DFT results

PET-OMAD-S (machine-learned potential) run on Au2BiScSe4 [Amm2] (remark: without LO-TO splitting) finished: top optical phonon = 269 cm⁻¹
SevenNet-l3i5 (machine-learned potential) run on V3W2 [R-3m] (remark: without LO-TO splitting) finished: top optical phonon = 194 cm⁻¹
PET-MAD-S 1.6 (machine-learned potential) run on ordered Ta0.5Nb0.5W2 [C2/m] (remark: without LO-TO splitting) finished: top optical phonon = 224 cm⁻¹
SevenNet-0 (machine-learned potential) run on PbSnTi4 [P-6m2] (remark: without LO-TO splitting) finished: top optical phonon = 213 cm⁻¹
PBEsol run on Cl5MnRb3 [I4/mcm] (remark: without LO-TO splitting) finished: top optical phonon = 315 cm⁻¹
rVV10 run on C6H22F4N2Sn [P-1] (remark: without LO-TO splitting) finished: top optical phonon = 3095 cm⁻¹
MACE-MPA-0 (machine-learned potential) run on Cu2Pd5 [C2/m] (remark: without LO-TO splitting) finished: top optical phonon = 196 cm⁻¹
PBEsol run on CaHfO6Pb2 [F-43m] (remark: without LO-TO splitting) finished: top optical phonon = 823 cm⁻¹